cubic boron antimonide; r2SCAN+rVV10; volume: 17.9 Å³ per atom
hexagonal KGa2Mo6N9 [P-6]; DFT-r2SCAN; volume: 12.4 Å³ per atom